At the PBEsol level, orthorhombic ZnSiO3 (zinc metasilicate) in Ibam, orthorhombic shows a formation energy per atom of -2.3 eV per atom. In the lab, ZnSiO3 (phase not stated) shows a formation enthalpy of -294.6 kcal/mol (298 K).
At the PBE level, trigonal intermetallic Co3Ni2Ag in P-3m1, trigonal shows a theoretical density of 9.189 g/cm3, an avg. NN distance r_NN of 2.490 angstrom, a unit cell dimension a of 2.582 angstrom, a c of 12.58 angstrom and a mean bond length between the Ag site and its 12 nearest neighbours of 2.677 angstrom.
At the PBEsol level, TiNbAl6 in P4/mmm shows a formation energy per atom of -0.4 eV per atom.
At the PBE level, orthorhombic titanium tungsten silicide TiWSi4 in F222, orthorhombic shows a DOS at the Fermi level of 0.323 states/eV per atom.